DFT results

With PBEsol, we obtain for the (110) face of triclinic CuWO4 in P-1 (10.3 Å film) (remark: not the ground state; doubtful: two programs disagree under PBEsol) a net magnetization of 0.17 μ_B/atom.
With r2SCAN, we obtain for the neutral nickel vacancy (next to 4 In and 8 Ni) in TaNi6In in P4/mmm (32-atom cell, from the pure elements) an E_f of 0.85 eV.
Calculations on Pd4BiP in Cm with PBEsol yield a V/N of 16.7 Å³/atom.
With PBEsol, we obtain for the (001) face of Ruddlesden-Popper Sr2TiO4 (18.8 Å film) an E_surf of 0.71 J/m^2.
With PET-OMAD-S (machine-learned potential), we obtain for ordered Mo0.5W1.5OsTe4 in P1 an aggregate shear-wave velocity V_S of 1.626 km s⁻¹ and a Debye temperature (elastic) of 184.5 K.
Calculations on the neutral indium vacancy in Mg3NiIn3Ge2 in P31m (27-atom cell) with r2SCAN yield an average outward relaxation of the first-neighbor shell around the defect of 0.004 Å and a maximum host-atom displacement of 0.203 Å.
Calculations on the (11-20) face of Li4ZnN2 in R-3m (5.4 Å film) with PBEsol yield a calculated smallest direct gap of 1.060 eV.
With PET-OMAD-S (machine-learned potential), we obtain for Sc2PBi in R3m a G_Hill of 33.34 GPa, an E_VRH of 87.57 GPa, a C11 of 107.6 GPa, a C12 of 56.95 GPa, a C13 of 61.34 GPa and a C33 of 134.8 GPa.